CsCl-type cobalt monoaluminide(1 1 0), 12.0 Å thick by r2SCAN => surface energy 2.4 J m⁻²
ordered Mg₂.₅Zn₀.₅Ga₀.₅Al₁.₅O₆ [No. 8] by PBE => average distance from Zn to its 4 nearest neighbors 1.977 Å, average distance from Mg to its 4 nearest neighbors 1.962 Å
MoAl5 [R-3c], Ga substituting for Al (next to 9 Al and 3 Mo), 10% Ga by r2SCAN => a-axis length 4.917 Å, lattice parameter c 26.08 Å, mean distance between the dopant and its 12 nearest neighbours 2.784 Å, ΔV_atom/V_atom 0.130 %
CSi₇(112̄0) [No. 156], 9.1 Å thick by Tersoff (force field) => surface energy 0.8 J m⁻²
fluorite-type Al₂Cu(1 1 0), 4.0 Å thick by LDA (remark: doubtful: the k-mesh, or the interpolation on it, may be too coarse) => DOS near EF (about ±0.2 eV) 0.420 states/eV per atom
Rh3Ni2 [C2/m] by PBE => shortest nearest-neighbor distance 2.578 Å
Al₃As₄Ga₃P₂ [No. 156], Sn substitutional on Al (Sn_{Al}) (next to 1 As and 3 P), 1 of 9 replaced by PBEsol => theoretical energy gap between occupied and unoccupied states 0.000 eV
Li2O [Fm-3m], (111) surface, 13.2 Å film by r2SCAN => surface energy 0.7 J m⁻²